DFT results

Calculations on the initial uptake of bis(tert-butylimido)bis(dimethylamido)molybdenum with no inhibitor on bare Mo(110) vs. amorphous Si3N4, NH2 and NH densities 4.3 and 4.3 nm⁻² (precursor at 10 Pa) with transition-state theory on rev-vdW-DF2//r2SCAN+rVV10 (no better than guessing on published processes) (remark: this method missed its lab check on sticking probabilities; first steps on ideal surfaces, not a film's selectivity; one patch of a glass that a learned potential made; the slab has a lower form; this approach missed its lab check on selectivity; uptake on Mo(110) may be too high) yield a log10 of the ratio of the uptake rate on Mo(110) to that on Si3N4 at 150 °C of 6.9, a log10 of the ratio of the uptake rate on Mo(110) to that on Si3N4 at 250 °C of 7.3 and a log10 of the ratio of the uptake rate on Mo(110) to that on Si3N4 at 350 °C of 7.6.